Calculated properties

## β-Si3N4(0001) with 6.0 OH and 6.0 NH per nm², reaction [C4H12NSi]* + Ru(tmm)(CO)3 → [C4H12NSi]Ru(tmm)(CO)2* + CO (Ru(tmm)(CO)3 = tricarbonyl(trimethylenemethane)ruthenium) at a full inhibitor layer of bis(dimethylamino)dimethylsilane (bound by SiMe2(NMe2)2 + H* → SiC4H12N* + C2H7N; 2.0 per nm²), less one molecule per cell,, 1.50 nm² cell
r2SCAN+rVV10 results
remark: an unconfirmed saddle; the slab has a lower form
reacting Ru-N distance at the transition state: 2.92 Å
reacting Ru-C distance at the transition state: 2.68 Å